DFT results

Calculations on the (110) facet of Ag<sub>2</sub>LaMg (space group Fm-3m, #225) (10.1-Å-thick slab) with revPBE yield a calculated bandgap of 0.00 eV.

With HSE, we obtain for the (11-20) facet of In<sub>3</sub>P<sub>2</sub>Sb (space group P3m1, #156) (8.6-Å-thick slab) a calculated bandgap of 1.68 eV.

With PBE0@PBE, we obtain for the (010) facet of Al<sub>2</sub>GaIn<sub>3</sub>N<sub>6</sub> (space group Cm, #8) (10.0-Å-thick slab) a calculated bandgap of 2.48 eV.

Calculations on Ba2SrSn3O9 (space group P-3m1) with HSE yield a calculated bandgap of 2.59 eV.